Q: What does SevenNet-0 (machine-learned potential) give for P substituting for Se in Pb2SeTe [R3m] (1 in 7)?
A: The substitutional energy is 1.56 eV.